DFT results

Pd_5 cluster on the bare buckled-dimer Si(100) surface in its p(2×2) cell, most stable cluster geometry obtained, surface reaction not included; rev-vdW-DF2 (remark: the same calculation in r2SCAN+rVV10 missed its lab check; rests on an intact structure that is metastable against reacting with the surface; the flat form isn't level); formation energy per metal atom (reference: bulk metal) -0.10 eV; binding energy per atom relative to free atoms (positive = bound) 4.13 eV; reaction energy for dissociation into adsorbed fragments of 3 and 2 atoms 0.71 eV